Calculated properties

- Zr5In3B (space group P63/mcm): PBEsol E_form -0.47 eV atom⁻¹
- K2Al2As2O7 (space group P-3m1): r2SCAN E_form -2.24 eV atom⁻¹
- TiRuP2 (space group P21/m): r2SCAN+rVV10 calculated density 6.02 g cm⁻³, energy relative to competing phases 125 meV per atom, cohesive energy (E_coh) 5.57 eV atom⁻¹, Fermi-level density of states 0.35 per eV per atom
- Mn3MoO6 (space group R3): r2SCAN calculated density 5.34 g cm⁻³, cohesive energy (E_coh) 5.28 eV atom⁻¹
- RbScF4 (space group Cmc21): r2SCAN+rVV10 V/N 16.8 A^3/atom
- CsBaMg3P3 (space group P4/nmm): LAK net magnetization 0.00 μ_B/atom
- Rh2FeGa (space group Fm-3m): r2SCAN V/N 13.4 A^3/atom
- Na2PtO2 (space group Immm): r2SCAN+rVV10 calculated energy band gap 1.98 eV